Calculated properties

Within RPBE//rev-vdW-DF2, TiH(CH3)Cl2 adsorbed at the Al-terminated γ-TiAl(110) surface (remark: the same calculation in rev-vdW-DF2 missed its lab check) is found to have a formation energy (reference phases: Ti(s), CH4(g), HCl(g), H2(g)) of -2.99 eV.
NbCp adsorbed on Si-terminated NbSi2(10-12) was studied in optB88-vdW//rev-vdW-DF2 (remark: the same calculation in rev-vdW-DF2 missed its lab check), where its E_form (ref. Nb(s), CH4(g), H2(g)) equals 3.32 eV.
Within RPBE//rev-vdW-DF2, adsorbed SiN on Co/Si-terminated CoSi(100) (remark: the same calculation in rev-vdW-DF2 missed its lab check) is found to have a formation energy E_f with respect to gaseous NH3, SiH4 and H2 of 0.64 eV.
Within HISS, one F atom replacing one O atom in amorphous In-Ga-Zn oxide (In:Ga:Zn atomic ratio 2:1:1) (E_F = E_C, μ = ½E(F2) and ½E(O2), site with original d(O–Ga) = 1.84 Å, d(O–Zn) = 1.86 Å, d(O–In) = 2.14 Å) (remark: a learned potential made the glass; not checked against measurements; one site in one model; includes a lasting rearrangement of the glass) is found to have an E^f (q = +1) of -1.10 eV.
H* on Ir(111) with 9.7 pre-adsorbed O* per nm² (slab area 1.03 × 10⁻¹⁴ cm² per cell) was studied in optB88-vdW//rev-vdW-DF2 (remark: the same calculation in rev-vdW-DF2 missed its lab check on clean surfaces; the layer rearranges into a higher form than its reference, and a lower one may exist; the search may have missed a lower arrangement of the layer), where its formation energy referenced to gas-phase H2 equals 0.01 eV and its adsorption energy relative to that on the clean surface (positive = destabilized) equals 0.48 eV.
N-doped amorphous In-Ga-O (one N_O, In:Ga = 1:2) (at an O site originally bonded to Ga at 1.85 Å, In at 2.12 Å, In at 2.19 Å, Ga at 2.21 Å, Fermi level at the conduction band minimum, against ½N2 and ½O2) was studied in HSE06 (remark: a learned potential made the glass; not checked against measurements, and a related check on crystals missed; a single hole may be bound too weakly; one site in one model; a lower form of another sort isn't counted), where its E^f (q = 0) equals 5.70 eV.
Within r²SCAN+rVV10//rev-vdW-DF2, Al(C2H5)Cl on Al-terminated θ-CuAl2(001) (remark: the same calculation in rev-vdW-DF2 missed its lab check) is found to have a formation energy (reference phases: Al(s), CH4(g), HCl(g), H2(g)) of -0.61 eV.
adsorbed AlClF on Al/Rh-terminated RhAl(110) was studied in RPBE//rev-vdW-DF2 (remark: the same calculation in rev-vdW-DF2 missed its lab check), where its formation energy (reference phases: Al(s), HCl(g), HF(g), H2(g)) equals -3.52 eV.